Simulation summary

1. La6Cu3Zn10In2Ga9 in P2, close pair: r2SCAN (remark: doubtful) energy change ΔE on forming the pair from isolated defects 0.106 eV
2. monoclinic Al2Ba6Cu3Ga19 in No. 5, middle pair: MACE-MPA-0 (machine-learned potential) energy change ΔE on forming the pair from isolated defects 0.005 eV
3. triclinic Ge5N6O3Re in No. 1, near configuration: PET-OMat-S (machine-learned potential) energy change ΔE on forming the pair from isolated defects -2.025 eV
4. hexagonal F13SSr4Zn3 in No. 189, middle pair: HSE06 (remark: doubtful: the cell's symmetry or starting geometry may have kept it from a lower structure) energy change ΔE on forming the pair from isolated defects 0.350 eV
5. monoclinic Nb9Ni2Pt16 in No. 12, two widely spaced dopants: AM05 (remark: doubtful: it includes the strain energy of another functional's geometry) energy change ΔE on forming the pair from isolated defects -0.006 eV
6. triclinic B4Ga4P5Sb2Te in No. 1, two widely spaced dopants: HSE06 (remark: doubtful: it includes the strain energy of another functional's geometry) energy change ΔE on forming the pair from isolated defects 0.017 eV
7. Ga9Al6P3As10Te2 in P1, close pair: PBEsol+D3(BJ) (remark: doubtful: it includes the strain energy of another functional's geometry) energy change ΔE on forming the pair from isolated defects 0.083 eV
8. Ge7SbSi16 in P-3m1, far pair: LDA (remark: doubtful: it includes the strain energy of another functional's geometry) energy change ΔE on forming the pair from isolated defects 0.164 eV
9. Cu5SbAs2Se8 in P1, far pair: PET-OMAD-S (machine-learned potential) energy change ΔE on forming the pair from isolated defects -0.691 eV
10. monoclinic Pb4SbSe2Sn4Te5 in No. 8, two widely spaced dopants: PBEsol energy change ΔE on forming the pair from isolated defects 0.196 eV
11. triclinic Al4Mg2O11STi2 in No. 1, middle pair: SevenNet-l3i5 (machine-learned potential) (remark: doubtful: the cells may differ in a second way, such as a distortion that only some of them made, so their differences needn't come from the stated change) energy change ΔE on forming the pair from isolated defects -0.094 eV
12. monoclinic Fr6Ga8Sn in No. 8, near configuration: PBEsol energy change ΔE on forming the pair from isolated defects 0.114 eV